## low-density a-InGaZnO4 (ρ = 5.24 g/cm³), In atom (with a share of the trapped electrons; neighbours O at 2.15, 2.16, 2.21, 2.34 and 2.50 Å; nearest metal In at 3.04 Å; 3.4 Å from the defect) at an O vacancy holding one H (charge -1; as H on metal; the missing O was bonded to 1 In, 1 Ga and 1 Zn; nearest metals Ga at 1.8 Å, Zn at 2.1 Å, In at 2.3 Å, Zn at 2.9 Å and Zn at 3.2 Å)
LAK ΔSCF on r2SCAN geometries results
remark: not checked against measurements; a learned potential made the glass; it may ionize in a larger cell; metals trap two of the electrons, and in HSE06 such forms are almost never as stable as charge +1; without the cell's charged background, about 0.2 eV higher per unit of positive charge
In 3d chemical shift in binding energy, referenced to the average of all In sites in the defect-free film: -0.53 eV